NaErO2 (#15)
functional: r²SCAN
ΔHf: -3.12 eV per atom

Rb3Au3Sb2 (#166), positive charge carriers (holes)
functional: r2SCAN + spin-orbit coupling
remark: The undoped crystal's own electrons and holes change the coefficient by 10 μV/K or more up to 10¹⁸ per cm³ at 900 K, and the second set's often at heavier doping and lower temperature too. Those values hang on the gap, and on giving electrons and holes the same relaxation time. r2SCAN usually makes a gap too narrow. HSE06 gives these bands a gap of 1.46 eV
S at carrier concentration 1e+18 cm⁻³ and T = 900 K: 705 μV/K
S at carrier concentration 1e+19 cm⁻³ and T = 900 K: 530 μV/K
S at carrier concentration 1e+20 cm⁻³ and T = 900 K: 332 μV/K
S at carrier concentration 1e+21 cm⁻³ and T = 900 K: 143 μV/K

BaLaTe4 (#12)
functional: r2SCAN+rVV10
vibrational free energy at 50 K: 15 meV/atom
vibrational free energy at 100 K: 6 meV/atom
vibrational free energy at 200 K: -27 meV/atom
vibrational free energy at 298 K: -72 meV/atom
vibrational free energy at 600 K: -254 meV/atom
vibrational free energy at 1000 K: -555 meV/atom

Laves phase KBi2
functional: r2SCAN+rVV10
frequency-pressure slope of the highest phonon mode: 4.5 cm-1/GPa
−d ln ω_max/d ln V: 1.60
minimum phonon Gruneisen parameter with a low-frequency cutoff of 50 cm-1: 1.6
elastic bulk modulus: 35 GPa